Simulation summary

We ran WC on orthorhombic Mo2WAl (space group Imm2, orthorhombic) (remark: doubtful: it includes the strain energy of another functional's geometry) and found that its energy relative to the composition-weighted average of Mo3Al and W3Al in their Immm forms is -10.45 meV per atom.